Calculated properties

Task: estimate the PBE+D3(BJ) result for a neutral sulfur vacancy (site 4 of 6) in monoclinic Mo2S6W (Cm) (27-atom supercell).
Answer: mean outward shift of the defect site's first shell of neighbours -0.018 Å and largest shift of a host atom 0.073 Å